Calculated properties

| Formula | Space group | System | Functional | Remark | Surface energy per unit area [J m-2] |
|---|---|---|---|---|---|
| Hf1 Mg2 Se8 Sn2(100) | P43 | - | r2SCAN+rVV10 | - | 0.4 |
| cadmium uranate(11-1) | P21/c | - | r²SCAN | - | 0.8 |
| H1 N1 Th1(103) | P4/nmm | - | r²SCAN | - | 0.9 |
| lead selenate(114) | I41/a | - | r²SCAN | - | 0.4 |
| Ca1 Hf3 N4(01-18) | R-3m | - | r2SCAN+rVV10 | - | 1.7 |
| Cu1 Sb1(001) | Pmma | - | r²SCAN | - | 0.1 |
| Ga1 Hf1(010) | Cmcm | - | r²SCAN | - | 1.7 |
| Ca4 O10 Ti3(100) | Pbca | - | r²SCAN | - | 1.0 |
| Bi2 Mg1 S4(100) | Pnma | different surface termination | r²SCAN | - | 0.3 |
| Ni6 O9 Sc2(2-1-12) | P-31m | - | r²SCAN | - | 1.1 |
| ordered Zr0.125Ti0.875N(100) | Fm-3m | - | r²SCAN | - | 1.5 |
| Al7 Cu1 Zr4(001) | P2/m | - | r²SCAN | - | 2.0 |
| Ba1 K1 O6 Sc1 W1(111) | P42/mmc | - | r²SCAN | - | 1.2 |
| ordered LiBa0.75Sr0.25P(10-14) | P-3m1 | - | r²SCAN | - | 0.7 |
| Ca1 N1 Sr1(0001) | R-3m | different surface termination | r2SCAN+rVV10 | - | 0.5 |
| NaTi2N3 | Cmc21 | (221) surface | r²SCAN | - | 1.6 |
| barium nitridoborate(011) | P212121 | - | r²SCAN | - | 0.6 |
| C2 Ni1 Tm1(211) | Amm2 | non-spin-polarized | r²SCAN | - | 1.9 |
| GeS2 | I213 | (100) surface | r2SCAN+rVV10 | - | 0.4 |
| NaY2CuSe4 | Cmcm | (001) surface | r²SCAN | - | 0.5 |
| B4 C2 Ca1 Th1(10-17) | R-3m | - | r²SCAN | - | 1.4 |
| Cs1 Se2 Te1 Th2(01-12) | P-3m1 | - | r²SCAN | - | 0.4 |
| ordered Cd0.75Zn0.25S(331) | P-43m | - | r²SCAN | - | 0.6 |
| Cd7 Cu1 In1 Mg23 O32(100) | Cm | - | r²SCAN | may be polar | 1.2 |